DFT results

Sr2RuN2 [I4/mmm]
functional: r2SCAN+rVV10
mean atomic volume: 18.9 Å^3/atom

BeHgS2 [I-42d, #122]
functional: HSE
E_form: -0.68 eV per atom

B2InO6Sc [R-3, #148], gap: HSE06, wavelength: 589, thickness: 500
functional: an independent-particle absorption spectrum (r2SCAN, shifted to HSE06's gap)
calculated blueshift of the optical absorption onset from the electronic band gap: 0.33 eV
optical constant n at 589 nm: 1.84
optical anisotropy Δn (589 nm): 0.073

HgSiTe4Tl2 (110) surface [I-42m, #121]
functional: r²SCAN
γ_surf: 0.15 J/m^2

Cd2Se3Zn [Imm2, #44]
functional: derived from a search for surface states (r2SCAN+rVV10)
remark: may differ on a face or cut of like energy
surface band gap as a percentage of the bulk gap at the semi-local level: 93 %

Ag2Ga2Te3S [C2]
functional: a search for surface states (r2SCAN+rVV10)
remark: may differ on a face or cut of like energy
calculated extension of empty surface states into the gap from the conduction band edge: 0.00 eV
calculated extension of filled surface states into the gap from the valence band edge: 0.00 eV
calculated portion of the bandgap spanned by surface states: 0.00 eV

Ag3CdIn [P2_1/m, #11]
functional: r²SCAN
calculated density: 9.68 g/cc
ΔE vs. competing phases: 8 meV atom⁻¹
crystal binding energy relative to isolated atoms: 2.47 eV per atom
DOS at the Fermi level: 0.27 per eV per atom

BaGa2As2O7 [R32]
functional: HSE
calculated minimum vertical gap between the valence and conduction bands: 5.54 eV
calculated density: 4.28 g/cc
ΔE vs. competing phases: -28 meV atom⁻¹

Ca3NaO6Ru [R-3c, #167]
functional: HSE
calculated bandgap energy: 2.83 eV

Y3Zn8 [Immm, #71]
functional: r²SCAN
E_form: -0.40 eV per atom

Ba8F40InRh7 [P-1, #2]
functional: HSE
calculated bandgap energy: 2.65 eV

In4GeS4 [Pa-3], O on Ge's site
functional: r2SCAN, against HSE06's band edges
acceptor ionization energy ΔE_A from the valence band edge: 1.94 eV
ionization energy of the deepest defect level, measured from the nearer band edge: 0.99 eV
defect luminescence band maximum: 0.84 eV
classical barrier for nonradiative carrier capture: 0.96 eV